DFT results

Crystal & Space group & Case & Functional & Phonon thermal conductivity along the a axis [W/(m K)] & Lattice contribution to the b-axis thermal conductivity [W/(m K)] & c-axis lattice thermal conductivity [W/(m K)] \\
\hline
RbAlSe$_{2}$ & #70 & at T = 300 K & r²SCAN+rVV10 & 2.2 & 0.47 & 0.36 \\